We ran PET-MAD-S 1.6 (machine-learned potential) on Al1 Ge1 (Cm, #8) and found that its energy of formation is 0.06 eV/atom.